{"formula": "a-In-Ga-O (cation ratio In:Ga = 1:1)", "case": "Ga atom (bonded to 4 O; 3.79 Å from the defect) at an O vacancy (charge +2; the missing O was bonded to 3 In and 1 Ga; nearest metals In at 2.2 Å, Ga at 2.3 Å, In at 2.5 Å, In at 2.6 Å and Ga at 3.8 Å)", "xc": "HSE06 on r2SCAN geometries", "remark": "such values missed their lab check; a learned potential made the glass", "⁷¹Ga quadrupole coupling constant (C_Q) [MHz]": -25.0}
{"formula": "amorphous oxide with a metal composition of In:Ga:Zn = 2:2:1", "case": "Ga atom (bonded to 5 O at 1.85 to 2.10 Å), undefected host, quenched structure no. 1", "xc": "LAK on r2SCAN geometries", "remark": "such values missed their lab check; a learned potential made the glass", "⁷¹Ga quadrupole coupling constant (C_Q) [MHz]": 12.3}
{"formula": "a-In-Ga-O (cation ratio In:Ga = 3:1)", "case": "Ga atom (bonded to 4 O at 1.80 to 1.91 Å), undefected host, quenched structure no. 2", "xc": "LAK on r2SCAN geometries", "remark": "such values missed their lab check; a learned potential made the glass", "⁷¹Ga quadrupole coupling constant (C_Q) [MHz]": 14.0}
{"formula": "InGaZnO4 in a low-density amorphous state at 5.53 g/cm³", "case": "Ga atom (bonded to 5 O; 2.85 Å from the defect) at interstitial H (charge -1; as a hydroxyl; nearest metals Zn at 2.6 Å, In at 2.8 Å, Ga at 2.9 Å, Ga at 2.9 Å and In at 3.1 Å)", "xc": "LAK on r2SCAN geometries", "remark": "such values missed their lab check; a learned potential made the glass; it may ionize in a larger cell; metals trap two of the electrons, and in HSE06 such forms are almost never as stable as charge +1", "⁷¹Ga quadrupole coupling constant (C_Q) [MHz]": -16.1}